* a free-standing (001) film of 4 cation layers cut from tetragonal (P42/nmc) Hf0.5Zr0.5O2, indexed on a 3.6 × 3.6 × 5.2 Å cell, Hf and Zr in alternate planes, bare: r2SCAN+rVV10 (remark: not checked against measurements; it may have no barrier to the lower form; only metastable) mean bond length in cation plane 1 from each surface, averaged over both sides 2.046 Å, mean bond length in cation plane 2 from each surface, averaged over both sides 2.097 Å
* vacuum-separated ZrO2 (011) slab containing 3 cation planes and constructed from the nonpolar orthorhombic structure (space group Pbcn), pristine surface, indexed using lattice parameters 5.0, 5.6 and 5.2 Å: r2SCAN+rVV10 (remark: not checked against measurements; the Pbcn crystal isn't quite a minimum; the film left that phase as it relaxed, and what it became depends on the search) mean bond length in cation plane 1 from each surface, averaged over both sides 2.025 Å, mean bond length in cation plane 2 from each surface, averaged over both sides 2.073 Å